2×1-reconstructed Si(001), otherwise Cl-terminated, reaction SiH2I2(g) → SiH2I* + I* (dissociative adsorption) at the two atoms of one dimer (bare Si and bare Si), 2.36 nm² cell by rev-vdW-DF2//r2SCAN+rVV10 (remark: r2SCAN+rVV10 missed its lab check on barriers) => activation barrier (from the adsorbed state) 0.08 eV, transition-state energy (relative to the separated reactants) -0.86 eV, reverse barrier 1.44 eV
α-cristobalite SiO2(101) surface with a single-silanol density of 4.9 nm⁻², reaction Mo(CO)6 → Mo(CO)5* + CO (neutral ligand's displacement), 1.63 nm² cell by RPBE//r2SCAN+rVV10 (remark: not checked against measurements) => activation barrier (from the adsorbed state) 1.49 eV, transition-state energy (relative to the separated reactants) 1.80 eV, reverse barrier (from the adsorbed products) 0.50 eV, overall barrier (largest rise from any state to a later one, desorption included) 1.80 eV
amorphous Si3N4 with 4.3 NH2 and 4.3 NH per nm², carrying the product of Ru(tmm)(CO)3 → Ru(tmm)(CO)2* + CO, reaction Ru(tmm)(CO)2* + H2 → Ru(tmm)(CO)(H2)* + CO, 1.16 nm² cell by HSE06-D3(BJ)//r2SCAN+rVV10 (remark: not checked against measurements; a lower path may exist; its edge-sharing tetrahedra may be unusually reactive; one patch of a glass that a learned potential made; the slab has a lower form) => activation barrier (from the adsorbed state) 2.01 eV, transition-state energy (relative to the separated reactants) 1.90 eV
2×1-reconstructed Si(001), otherwise H-terminated, reaction SiH4(g) → SiH3* + H* (dissociative adsorption) at the two atoms of one dimer (bare Ge and bare Ge), 2.36 nm² cell by ωB97M-V//r2SCAN+rVV10 with a CCSD(T) cluster correction (remark: r2SCAN+rVV10 missed its lab check on barriers) => activation barrier (from the adsorbed state) 0.63 eV, transition-state energy (relative to the separated reactants) 0.33 eV, reverse barrier 2.23 eV, overall barrier (largest rise from any state to a later one) 0.63 eV